Computed values

When the (100) surface of SnGe (C2/m) (5.4 Å film) is calculated with r2SCAN+rVV10, the computed electronic band gap is 0.00 eV.

We ran HSE06@PBE on a sheet of In2SeS (P3m1) (3 layers) and found that its computed electronic band gap is 1.55 eV.

We ran HSE06@PBE on Cs2O (R-3m) and found that its computed electronic band gap is 1.81 eV. Experimentally, it has a band gap of 2.1 eV (n-type, approximate).

When yttrium aluminum nitride (YAl4N5) (Immm, #71) is calculated with GGA-PBE, the computed electronic band gap is 1.59 eV.